Simulation summary

## HfWN$_{2}$ in P3m1, on the lattice of TiWN2
DFT (PBE) results
electronic DOS in a window of about ±0.2 eV centered on the Fermi energy: 0.219 states/eV per atom
mean Fermi speed: 2.583 10⁵ m/s